Computed values

Task: estimate the r2SCAN result for Y₄RhPt₆Ge₆ (Im-3m).
Answer: heat of formation -1.0 eV per atom

Task: estimate the r2SCAN+rVV10 result for SnTeO₄ (P2₁).
Answer: heat of formation -1.5 eV per atom

Q: What does r2SCAN+rVV10 give for HgAs₂O₆ (P-31m)?
A: The heat of formation is -1.2 eV per atom.

Task: estimate the r2SCAN+rVV10 result for CoGeMoSe6 (P63mc).
Answer: heat of formation -0.3 eV per atom

Q: What does r2SCAN give for Mg2GaSbN4 (Pmn21)?
A: The heat of formation is -0.6 eV per atom.

Task: estimate the r2SCAN+rVV10 result for Cs2MnTe2 (Ibam).
Answer: heat of formation -1.1 eV per atom

Q: What does r2SCAN give for NiNb₂N₄ (C2/m)?
A: The heat of formation is -0.7 eV per atom.

Q: What does r2SCAN give for AuAl (Pnma) (no spin)?
A: The heat of formation is -0.4 eV per atom.
Measurements on AuAl (phase not stated) find a formation enthalpy of -77.4 kJ/mol (assumed ordered).

Task: estimate the optB86b-vdW result for BiS (P-3m1).
Answer: heat of formation -0.3 eV per atom

Q: What does r2SCAN give for Mg₄Ni₂GeO₈ (I4/mmm)?
A: The heat of formation is -2.3 eV per atom.

Task: estimate the r2SCAN+rVV10 result for PdIn₂SiSe₆ (P-1).
Answer: heat of formation -0.5 eV per atom

Q: What does r2SCAN give for Ti₂Ru₂Si (R3m)?
A: The heat of formation is -0.8 eV per atom.